Computed values

With DFT (PBEsol), we obtain for the neutral Nb vacancy (site 2 of 2) in α-niobium dioxide (I41/a, #88) (48-atom cell, Nb-rich growth conditions) (remark: doubtful: the cell isn't fully relaxed) a formation enthalpy of 2.71 eV.
With DFT-LDA, we obtain for the neutral Sn self-interstitial in CaSnO3 (calcium stannate) (P21/c, #14) (pure-element reservoirs, 40-atom supercell) (remark: doubtful: it includes the strain energy of another functional's geometry) a formation enthalpy of 4.47 eV.
With r2SCAN+rVV10+SOC, we obtain for a neutral Zn-on-Te antisite in Cd3ZnS3Te (P3m1) (32-atom cell, from the pure elements) (remark: doubtful: it includes the strain energy of another functional's geometry) a formation enthalpy of 2.54 eV.
Calculations on the neutral As vacancy (next to 3 Ga and 1 In) in In3Ga4As2Sb5 (P1, #1) (pure-element reservoirs, 28-atom supercell) with DFT (PBEsol) yield a formation enthalpy of 2.19 eV.
Calculations on the neutral Zn vacancy (site 2 of 2) in TaIrZn2 (I-4m2, #119) (pure-element reservoirs, 32-atom supercell) with PET-OMAD-S (machine-learned potential) yield a formation enthalpy of 0.47 eV.
With DFT (PBEsol), we obtain for the neutral Ru vacancy (site 3 of 3) in Ru5Al6 (C2/m, #12) (33-atom cell, Al-rich growth conditions) (remark: doubtful: it relaxed to a cell whose proportions differ from the given one's by over 8%) a formation enthalpy of 0.38 eV.
With vdW-DF2, we obtain for the neutral Pt vacancy (next to 3 Ag and 9 Pt) in Pt4Ag (R-3m, #166) (35-atom cell, Ag-rich growth conditions) (remark: doubtful: it includes the strain energy of another functional's geometry) a formation enthalpy of -0.33 eV.
Calculations on a neutral Cu vacancy in CuCoNiS4 (Imma) (28-atom cell, from the pure elements) with optB88-vdW (remark: doubtful: it includes the strain energy of another functional's geometry) yield a formation enthalpy of 1.10 eV.
Calculations on the neutral Sb vacancy (site 2 of 2) in BaSb (P-62m, #189) (36-atom cell, Ba-rich growth conditions) with r2SCAN meta-GGA (remark: doubtful) yield a formation enthalpy of -0.72 eV.
Calculations on a neutral Si antisite on the Mo site in MoSi2C3 (P63mc, #186) (pure-element reservoirs, 48-atom supercell) with r2SCAN meta-GGA yield a formation enthalpy of -0.53 eV.
Calculations on a neutral Hg-on-I antisite (site 4 of 5) in AgHg2I5 (P1) (32-atom cell, from the pure elements) with DFT (PBEsol) (remark: doubtful) yield a formation enthalpy of 1.42 eV.
Calculations on the neutral Sb vacancy (site 3 of 4) in Ga5AlAs2Sb4 (Pm, #6) (pure-element reservoirs, 24-atom supercell) with DFT (PBEsol) yield a formation enthalpy of 2.55 eV.
Calculations on neutral interstitial H in PdAu3 (Pmm2, #25) (32-atom cell, Pd-rich growth conditions) with HSE06 hybrid DFT (remark: doubtful: it includes the strain energy of another functional's geometry) yield a formation enthalpy of 0.09 eV.
With TM, we obtain for the neutral Cs vacancy in CsTlBr2 (R-3m, #166) (pure-element reservoirs, 28-atom supercell) (remark: doubtful: it includes the strain energy of another functional's geometry) a formation enthalpy of 4.28 eV.
Calculations on the neutral As vacancy (site 1 of 4) in Ga6AlP3As4 (Cm, #8) (pure-element reservoirs, 42-atom supercell) with HSE06 hybrid DFT (remark: doubtful: it includes the strain energy of another functional's geometry) yield a formation enthalpy of 3.74 eV.
Calculations on the neutral Zn vacancy (site 3 of 3) in ordered CaZn2In0.5Ga1.5 (P-4m2, #115) (pure-element reservoirs, 30-atom supercell) with PET-OMAD-S (machine-learned potential) yield a formation enthalpy of 0.68 eV.
With r2SCAN+rVV10+SOC, we obtain for a neutral Al antisite on the Zr site (site 2 of 5) in ScZr12Al3 (P4/mmm, #123) (pure-element reservoirs, 32-atom supercell) (remark: doubtful: it includes the strain energy of another functional's geometry) a formation enthalpy of -0.52 eV.
Calculations on a neutral Mg antisite on the Pt site in MgPtPdAg (Pmmm, #47) (pure-element reservoirs, 32-atom supercell) with HSE06 hybrid DFT (remark: doubtful: it includes the strain energy of another functional's geometry) yield a formation enthalpy of -0.34 eV.
Calculations on a neutral F vacancy (site 4 of 6) in Ag3SbF12 (P-1) (32-atom cell, from the pure elements) with DFT-LDA (remark: doubtful: it includes the strain energy of another functional's geometry) yield a formation enthalpy of 2.08 eV.
With SCAN+rVV10, we obtain for neutral interstitial H in BaV2F6 (P-31m, #162) (pure-element reservoirs, 27-atom supercell) (remark: not the ground state; doubtful: it includes the strain energy of another functional's geometry) a formation enthalpy of 0.75 eV.
With PET-OMat-S (machine-learned potential), we obtain for the neutral As vacancy (next to 1 B) in Ga3B2As5 (Imm2, #44) (pure-element reservoirs, 50-atom supercell) a formation enthalpy of 2.24 eV.
Calculations on the neutral Te self-interstitial in Y8ZnTe4Se3 (R-3m, #166) (pure-element reservoirs, 32-atom supercell) with DFT (PBEsol) (remark: doubtful) yield a formation enthalpy of 0.75 eV.
With PET-OMat-S+D3(BJ) (machine-learned potential), we obtain for the neutral Br vacancy in Li2PdBr6 (P-31m, #162) (pure-element reservoirs, 27-atom supercell) a formation enthalpy of 1.40 eV.
With WC, we obtain for a neutral Ni antisite on the Se site (site 3 of 3) in a sheet of ordered NiSe1.5S0.5 (pure-element reservoirs, 36-atom supercell) (remark: doubtful: it includes the strain energy of another functional's geometry) a formation enthalpy of 1.90 eV.
With DFT (PBEsol), we obtain for a neutral Si antisite on the Sn site (next to 4 Si) in Sn2Ge3Si7 (Pm, #6) (pure-element reservoirs, 24-atom supercell) a formation enthalpy of -0.29 eV.
With HSE06 hybrid DFT, we obtain for neutral interstitial Ar in TaSe4 (C2/c, #15) (30-atom cell, Se-rich growth conditions) (remark: doubtful: it includes the strain energy of another functional's geometry) a formation enthalpy of 1.99 eV.
With revTPSS, we obtain for the neutral Si vacancy in MoSiC2 (R3m, #160) (pure-element reservoirs, 28-atom supercell) (remark: doubtful: it includes the strain energy of another functional's geometry) a formation enthalpy of 3.82 eV.
With mBEEF, we obtain for the neutral Te vacancy (site 5 of 5) in ordered Hf0.2Ti0.8Te2 (P-3m1, #164) (pure-element reservoirs, 45-atom supercell) (remark: doubtful: it includes the strain energy of another functional's geometry) a formation enthalpy of 1.82 eV.
Calculations on the neutral Al vacancy (site 1 of 3) in MgY2Pd3Al4 (P-4m2, #115) (pure-element reservoirs, 30-atom supercell) with r2SCAN meta-GGA yield a formation enthalpy of 1.89 eV.
Calculations on the neutral Rb self-interstitial in glaserite-type Rb1.5Na0.5RuO4 (pure-element reservoirs, 28-atom supercell) with r2SCAN meta-GGA yield a formation enthalpy of 2.04 eV.
Calculations on a neutral Ru-on-Lu antisite in Lu4Ru7Ge6 (Im-3m) (34-atom cell, from the pure elements) with optB88-vdW (remark: doubtful: it includes the strain energy of another functional's geometry) yield a formation enthalpy of 2.81 eV.
Calculations on the neutral B vacancy (site 3 of 5) in InB5N4As2 (Cm, #8) (pure-element reservoirs, 36-atom supercell) with PET-OMat-S (machine-learned potential) yield a formation enthalpy of -1.35 eV.